InVTiC in No. 164, neutral vacant vanadium site (Va_V), cell size N_atoms = 32 / r2SCAN / DOS near E_F (about ±0.4 eV) 0.424 states/eV per atom / spin polarization near E_F 2.11 % / net spin magnetisation per cell 1.679 Bohr magnetons / largest local magnetic moment (spin contribution) 0.659 Bohr magnetons
Cu2Ag5 in No. 139, (101) face, film 11.3 angstroms in thickness / r2SCAN / surface energy γ 1.17 J/m2
Ru3Ti5 in No. 123, (110) face, film 6.5 angstroms in thickness / HSE06 (remark: doubtful: it includes the strain energy of another functional's geometry) / surface energy γ 2.53 J/m2
Co2Y2Mg3 in No. 65, (100) face, film 3.7 angstroms in thickness / BLYP+SOC / DOS near E_F (about ±0.2 eV) 0.982 states/eV per atom / largest local magnetic moment (spin contribution) 1.007 Bohr magnetons / largest magnitude of the atomic orbital moment μ_L 0.052 Bohr magnetons